Formula  Symmetry  System  Theory  Remark  Result
theta-Al2O3  C2/m  vacancy of O next to interstitial H, charge 0, spin 1/2, on the O site with 3 Al at a mean 1.79 Å, about Cs symmetry  r2SCAN on HSE06 geometries  this charge is never the stable one  integrated spin density summed over all Al sites 0.56 electrons; integrated spin density summed over all H sites 0.19 electrons; integrated spin density summed over all O sites 0.25 electrons
wurtzite AlN  P63mc  Ca on Al's site next to Ge on Al's site, charge +1, spin 1/2, about C1 symmetry  PBEsol on HSE06 geometries  -  integrated spin density summed over all Al sites 0.02 electrons; integrated spin density summed over all Ca sites 0.05 electrons; integrated spin density summed over all Ge sites 0.00 electrons; integrated spin density summed over all N sites 0.94 electrons